Simulation summary

compound	space group	case	functional	remark	ionisation energy [eV]	experiment
Bi4SeTe5	-	neutral vacant tellurium site (site 2 of 3) in a sheet, 20-atom cell	HSE06+D3(BJ)	doubtful	5.1	-
trigonal tellurium	-	(10-11) face, 9.5 Å film	HSE06	-	4.8	Te (P3121): ionisation energy 4.9 eV (photoemission threshold)
NaCl-type rubidium hydride	-	(110) face, 4.2 Å film	optB86b-vdW	-	3.4	-
rhombohedral AsSbSeTe2	R3m, No. 160	nanosheet, 1 layer	PBE+D3(BJ)	-	4.8	-
monoclinic TiSnS4	C2/m, No. 12	nanosheet, 1 layer	PBE+D3(BJ)	-	6.3	-
In2SeS	P3m1	sheet, 2 layers	LDA	-	5.9	-
W2S3Se	Pm	sheet, 1 layer	r²SCAN+rVV10	-	5.7	-
orthorhombic SnSi	Pmma, No. 51	(100) face, 4.3 Å film, hydrogen-capped	PBE	-	4.2	-
orthorhombic molybdic oxide	-	nanosheet, 1 layer	vdW-DF-cx	-	8.3	MoO3 (Pnma): ionisation energy 9.5 eV
monoclinic SnPtS4	C2/m, No. 12	nanosheet, 2 layers	PBE+D3(BJ)	-	6.0	-
ZrSnS4	P2/m	sheet, 2 layers	r²SCAN+D3(BJ)	-	6.9	-
zinc-blende mercuric sulfide	-	(110) face, 16.6 Å film	PBEsol	-	5.5	HgS (phase not stated): ionisation energy 5.9 eV (photoelectric threshold)